Simulation summary

aqueous cleavage of the Si-Si bond of Si(SiH3)(PH2)(OH)-SiH3 (a cluster model of silicon with phosphorus) by HF, 3 added explicit waters, c(etchant) = 1 mol/L, along the associative path; ωB97M-V/C-PCM//B3LYP-D4 (remark: this method missed its lab check; the change with temperature is unreliable); log10 of the Eyring rate per bond in s⁻¹ (80 °C, 1 mol/L of etchant) -3.8
reaction Al(acac)(CH3)* → Al(CH3)* + acac* on Ni(111), acac: acetylacetonate; r2SCAN+rVV10//rev-vdW-DF2 (remark: this method puts whole depositions too far uphill); reaction energy (each species adsorbed separately) 0.82 eV
amorphous In-Ga oxide (In:Ga = 2:1), O atom (of those within 4 Å) whose 1s level changes most at an O vacancy (charge +2); HSE06 ΔSCF on r2SCAN geometries (remark: not checked against measurements; a learned potential made the glass; without the cell's charged background, about 0.2 eV higher per unit of positive charge; some sites aren't minima in HSE06; some sites include a lasting rearrangement of the glass); core-level O 1s binding-energy shift (relative to its element's mean in the defect-free film, mean over 7 sites) 0.62 eV; core-level O 1s binding-energy shift (relative to its element's mean in the defect-free film, lowest of 7 sites) 0.11 eV; core-level O 1s binding-energy shift (relative to its element's mean in the defect-free film, highest of 7 sites) 1.31 eV
Ti replacing Ni at the coincidence interface of NiAl(110) with O-terminated α-quartz SiO2(0001), solute occupying an Ni site 0.8 Å from the interface plane, one per 1.74 nm², surface cells matched 15:8, rotated by 30°, SiO2 strained 2.9% and 0.8%; r2SCAN (remark: not checked against measurements; an idealized interface, with no sites tried inside the SiO2; the partner has distorted); segregation energy from a substitutional site in bulk NiAl (negative if bound) -2.77 eV
BeO (beryllium oxide) (P6_3mc), (0001) I2 intrinsic stacking fault, 3% compressive strain normal to the plane, including the work done against the constant normal stress; r2SCAN; expansion normal to the fault 0.019 Å; step in an electron's potential energy across the fault (going towards the cation face) -0.369 eV
gas-phase ion-pair dissociation e⁻ + CHFBrI → CFBrI⁺ + H⁻ + e⁻; ωB97M-V//ωB97X-D3(BJ) (remark: not checked against measurements); thermochemical threshold energy at 0 K 11.08 eV
Ru(0001)-(1×1)-H with H in all fcc hollows, Cl atom (bonded to Al; one of 3 alike) of intact adsorbed AlCl3, coverage 0.99 × 10¹⁴ cm⁻²; PBEsol ΔSCF on r2SCAN+rVV10 geometries (remark: not checked against measurements); core-level Cl 2p3/2 binding-energy shift (relative to Cl bonded to Al in gaseous AlCl3, after adding the adsorbate-free surface's work function) -3.49 eV
pristine Mo(110), reaction Mo(CO)6 → Mo(CO)5* + CO* at a full inhibitor layer of methanesulfonic acid (bound by MeSO3H → CH3SO3* + ½ H2; 5.9 per nm²), less one molecule per cell,, lateral cell area: 1.54 nm²; r2SCAN+rVV10 (remark: not checked against measurements; an unconfirmed saddle; the reference layer relaxed to a lower form); transition-state energy (relative to the separated reactants) 0.66 eV; activation barrier (from the adsorbed state) 1.12 eV; shift of the transition-state energy by the inhibitor (inhibited less uninhibited surface, each at its best site) 5.97 eV
isolated neutral Ne–Pt atom pair, lowest-lying state found, rV(r)/(Z_1Z_2) in atomic units; scalar-relativistic r2SCAN (remark: not checked against measurements; lacks spin-orbit coupling, which matters here); screening function (2.6 Å apart) 1.54e-05; screening function (2.8 Å apart) 5.67e-06
OH-terminated amorphous HfO2 (6.7 OH nm⁻²), bis(ethylcyclopentadienyl)ruthenium adsorbed on a full inhibitor layer of aniline (bound by aniline + OH* → C6H6N* + H2O; 4.2 per nm²), less one molecule per cell,, lateral cell area: 1.19 nm²; optB88-vdW//r2SCAN+rVV10 (remark: not checked against measurements; one patch of a glass that a learned potential made); molecular adsorption energy (negative if bound) -0.99 eV
gas-phase dissociative ionization e⁻ + SnH2(NCMe) → SnH2⁺ (as loosely held pieces) + MeCN + 2 e⁻, NCMe: acetonitrile; B2GP-PLYP-D3(BJ)//ωB97X-D3(BJ) (remark: not checked against measurements); thermochemical threshold energy at 0 K 8.25 eV
gas-phase reaction SiMe3(O2CH) → SiHMe3 + CO2; CCSD(T)//PBE0-D3(BJ) (remark: not checked against measurements); reaction enthalpy at 298 K 83.6 kJ/mol
α-cristobalite SiO2(101) with 4.9 single silanols per nm², Zr atom (in C9H24N3Zr; bonded to 3 N, and to 2 O of the surface) of the adsorbed product of the step O-H* + Zr(NEtMe)4 → O-Zr(NEtMe)3* + HNEtMe, coverage 0.61 per nm²; HSE06 ΔSCF on r2SCAN+rVV10 geometries (remark: its lab check passed, but had no case like this; its calibration, in a metal, may not carry over; the product may have lower forms; less sure for a transition metal in a compound); core-level Zr 3d5/2 binding energy (from the vacuum level of the adsorbate-free surface, calibrated to one measured line) 186.05 eV
amorphous-phase Ga2O3, Ga atom (with a share of the trapped electrons; neighbours O at 1.88, 1.96 and 1.99 Å; nearest metal Ga at 2.41 Å; 1.9 Å from the defect) at an O vacancy holding one H (charge -1; as H on metal; the missing O was bonded to 3 Ga; nearest metals Ga at 1.7 Å, Ga at 1.9 Å, Ga at 2.3 Å, Ga at 3.4 Å and Ga at 3.6 Å); LAK ΔSCF on r2SCAN geometries (remark: not checked against measurements; a learned potential made the glass; metals trap two of the electrons, and in HSE06 such forms are almost never as stable as charge +1; without the cell's charged background, about 0.2 eV higher per unit of positive charge); core-level Ga 2p binding-energy shift (relative to its element's mean in the defect-free film) -0.57 eV
the gas-phase dissociative ionization e⁻ + MoMeF2 → MoF2⁺ + CH3 + 2 e⁻; PBE0-D3(BJ)//ωB97X-D3(BJ) (remark: not checked against measurements); thermochemical threshold energy at 0 K 11.39 eV
zinc-blende GaAs (F-43m), Br on As's site, in the growth that favours it most, with chemical potentials relative to the elements of -1.31 eV for Br and -0.9 eV for As; r2SCAN with HSE06 band edges (remark: not checked against measurements); formation energy with Fermi level at valence band top (charge +2) 0.30 eV; formation energy with Fermi level at valence band top (charge 0) 2.85 eV; formation energy with Fermi level in mid gap 1.66 eV
diamond cubic Si (Fd-3m), C on Si's site next to interstitial H, charge -1, C3v symmetry, local vibrational mode: the 2nd highest of 4, a bend or wag of H across its bond to C, 2-fold degenerate; r2SCAN; share of the mode's kinetic energy (on the defect's H) 0.91; share of the mode's kinetic energy (on the defect's C) 0.08
L10 PdZn (P4/mmm); LAK (remark: not checked against measurements); Fermi surface area summed over both spins 28.0 Å⁻²; mean Fermi velocity 12.4 ×10⁵ m/s; density of states at the Fermi level 0.204 states/(eV atom)
model of the native oxide film on cobalt, wurtzite CoO(0001) with bridging OH at a surface density of 5.7 nm⁻², inhibitor layer of 3-hexyne (bound by hexyne + H* → C6H11*), surface cell area 1.40 nm², 0.7 molecules nm⁻²; r2SCAN+rVV10 (remark: this layer may not form); mean length of the C-Co bonds to the surface 2.14 Å; mean length of the C-O bonds to the surface 1.29 Å; mean Bader charge of a molecule's largest adsorbed fragment 0.63 e; change in the cell's dipole moment from the uninhibited surface (positive if its positive end points outward) 0.12 e Å
gaseous YCl3(OMe2), name: trichloro(dimethyl ether)yttrium; binary-encounter-Bethe (BEB) theory on Hartree-Fock orbitals with an ωB97M-V threshold (remark: not checked against measurements; Hartree-Fock's electronic state may differ from DFT's); total electron-impact ionization cross section at 100 eV 19.1 Å²; total electron-impact ionization cross section at 200 eV 15.2 Å²; total electron-impact ionization cross section at 500 eV 8.87 Å²; total electron-impact ionization cross section at 1000 eV 5.37 Å²
the gas-phase dissociative electron attachment e⁻ + ZnEt(OMe) → Zn(OMe)⁻ + C2H5; r2SCAN-D4//ωB97X-D3(BJ) (remark: not checked against measurements); thermochemical threshold energy at 0 K 1.12 eV
isolated neutral Tc–I atom pair, lowest state identified, spin-unrestricted SCF; scalar-relativistic r2SCAN; net number of unpaired spins (0.35 Å apart) 0.00; net number of unpaired spins (0.4 Å apart) 4; net number of unpaired spins (0.45 Å apart) 4; net number of unpaired spins (0.5 Å apart) 4; net number of unpaired spins (0.6 Å apart) 2; net number of unpaired spins (0.7 Å apart) 2
hafnon (hafnium silicate), V_Hf, charge +2, spin 1, about C2 symmetry, nucleus: O with 1 Si at 1.63 Å and 2 Hf at 2.12 to 2.33 Å, 2.65 Å from the atom with the most spin, mean of 2 alike; PBEsol on HSE06 geometries (remark: the state is in doubt); isotropic ¹⁷O hyperfine coupling a -2.91 MHz; axial ¹⁷O hyperfine coupling b (A∥ = a + 2b) -5.60 MHz; quadrupole coupling eQVzz/h of ¹⁷O 2.66 MHz; net spin on the atom (in its Voronoi cell) 0.068 electrons
4H-silicon carbide, nearest-neighbor F_i–O_i pair, 4H polytype, charge -1, Cs symmetry, atom: the defect's F, with 3 Si, 1 O and 3 C as neighbours; r2SCAN; on-site force constant (stiffest axis, with all other atoms held) 17.6 eV/Å²; on-site force constant (middle axis, with all other atoms held) 14.1 eV/Å²; on-site force constant (softest axis, with all other atoms held) 11.5 eV/Å²
interstitial H near the interfaces of the HfO2/SiO2/Si(001) structure, 6.5 Å into the Si from interface 1, the upper (001) face of Si against SiO2, bonded to 2 Si at charge +1, bonded to 1 Si at charge -1; HSE06 (remark: one site in one model; its depth differs with its charge); net spin moment (charge state +1) 0.00 μB; length of the H atom's shortest bond, to Si (charge state +1) 1.595 Å; intrinsic atomic orbital (IAO) charge of the H atom (charge state +1) -0.13 e
gas-phase ion-pair dissociation e⁻ + SiCl2(PH3) → SiCl(PH3)⁺ + Cl⁻ + e⁻; r2SCAN-D4//ωB97X-D3(BJ) (remark: not checked against measurements); thermochemical threshold energy at 0 K 7.27 eV
SiCl/Ir(111), simulation cell of 1.03 nm² in the surface plane; rev-vdW-DF2 (remark: at best metastable in rev-vdW-DF2); work function (10.7 per nm²) 5.20 eV; mean Bader charge per adsorbate (10.7 per nm²) 0.77 e
amorphous indium gallium zinc oxide with an atomic ratio of In:Ga:Zn = 2:3:1, O atom (neighbours In at 2.10 Å (which has 5 O), In at 2.13 Å (5 O), In at 2.22 Å (6 O), In at 2.31 Å (6 O)), quenched sample no. 2, free of defects; HSE06 ΔSCF on r2SCAN geometries (remark: not checked against measurements; a learned potential made the glass); core-level O 1s binding-energy shift (relative to its element's mean in the defect-free film) -0.10 eV
dissociative electron ionisation of an isolated ZnH(CF3) molecule into Zn(CF3)⁺, atomic hydrogen and 2 outgoing electrons; r2SCAN-D4//ωB97X-D3(BJ) (remark: not checked against measurements); thermochemical threshold energy at 0 K 11.49 eV
Nd-doped rutile TiO2 with 1 Nd replacing Ti and 1 interstitial H per 8 formula units, minimum-energy configuration among those tried, relaxed to σ = 0, SG P1, ideal rutile axes a ≤ b, one domain, 0 K, constant strain; r2SCAN+rVV10 with PBEsol's Born charges and ε∞ (remark: this method missed its lab check; the rutile cell is partly reconstructed; the cell is polar, so this may be a frozen ferroelectric's response; undoped rutile TiO2 comes out much too soft); permittivity between fields of ±1 MV/cm (along c) 56.1; polarization induced by 1 MV/cm (along c, in the stiffer sense) 4.87 μC/cm²; energy density stored at 1 MV/cm (along c, in the stiffer sense) 2.41 J/cm³; polarization induced by 1 MV/cm (along c, in the softer sense) 4.89 μC/cm²; energy density stored at 1 MV/cm (along c, in the softer sense) 2.43 J/cm³
PdBe12 (I4/mmm), r2SCAN structure; LAK + Boltzmann transport with a constant mean free path (remark: not checked against measurements); transverse orbital magnetoresistance Δρ/ρ (averaged over three axes, with field times mean free path at 100 T nm) 1.5 %; transverse orbital magnetoresistance Δρ/ρ (averaged over three axes, with field times mean free path at 1000 T nm) 46 %; longitudinal orbital magnetoresistance Δρ/ρ (averaged over three axes, with field times mean free path at 100 T nm) 0.37 %; longitudinal orbital magnetoresistance Δρ/ρ (averaged over three axes, with field times mean free path at 1000 T nm) 7.8 %
iodine adatom on the (100) face of CoSi with both cobalt and silicon in the terminating layer; optB88-vdW//rev-vdW-DF2 (remark: the same calculation in rev-vdW-DF2 missed its lab check); adsorption energy (negative if bound) -2.69 eV; formation energy (against HI(g) and H2(g)) -1.61 eV